First-principles data

BaFe2Al9 [P6/mmm] was studied in r2SCAN, where its single-axis rms displacement u_rms (Ba, 0 K) equals 0.043 Å, its single-axis rms displacement u_rms (Fe, 0 K) equals 0.039 Å and its single-axis rms displacement u_rms (Al, 0 K) equals 0.054 Å.

Within r2SCAN, Ca2Cu2HfS5 [C2/m] is found to have a single-axis rms displacement u_rms (Ca, 0 K) of 0.058 Å, a single-axis rms displacement u_rms (Cu, 0 K) of 0.051 Å, a single-axis rms displacement u_rms (Hf, 0 K) of 0.034 Å and a single-axis rms displacement u_rms (S, 0 K) of 0.051 Å.

Within r2SCAN, MgB2C2 [Pnnm] is found to have a single-axis rms displacement u_rms (Mg, 0 K) of 0.053 Å, a single-axis rms displacement u_rms (B, 0 K) of 0.050 Å and a single-axis rms displacement u_rms (C, 0 K) of 0.050 Å.

half-Heusler CePtBi was studied in r2SCAN+rVV10, where its single-axis rms displacement u_rms (Ce, 0 K) equals 0.033 Å, its single-axis rms displacement u_rms (Pt, 0 K) equals 0.036 Å and its single-axis rms displacement u_rms (Bi, 0 K) equals 0.031 Å.

praseodymium orthovanadate [I41/amd] was studied in r2SCAN, where its single-axis rms displacement u_rms (Pr, 0 K) equals 0.032 Å, its single-axis rms displacement u_rms (V, 0 K) equals 0.037 Å and its single-axis rms displacement u_rms (O, 0 K) equals 0.062 Å.

Cs2Te [Pnma] was studied in r2SCAN+rVV10, where its single-axis rms displacement u_rms (Cs, 0 K) equals 0.056 Å and its single-axis rms displacement u_rms (Te, 0 K) equals 0.052 Å.

Within r2SCAN, SrYCuS3 [Pnma] is found to have a single-axis rms displacement u_rms (Sr, 0 K) of 0.045 Å, a single-axis rms displacement u_rms (Y, 0 K) of 0.039 Å, a single-axis rms displacement u_rms (Cu, 0 K) of 0.051 Å and a single-axis rms displacement u_rms (S, 0 K) of 0.050 Å.

Within r2SCAN+U, NaBaCe2(CO3)4F [P63/mmc] is found to have a single-axis rms displacement u_rms (Na, 0 K) of 0.069 Å, a single-axis rms displacement u_rms (Ba, 0 K) of 0.040 Å, a single-axis rms displacement u_rms (Ce, 0 K) of 0.034 Å, a single-axis rms displacement u_rms (C, 0 K) of 0.052 Å, a single-axis rms displacement u_rms (O, 0 K) of 0.065 Å and a single-axis rms displacement u_rms (F, 0 K) of 0.086 Å.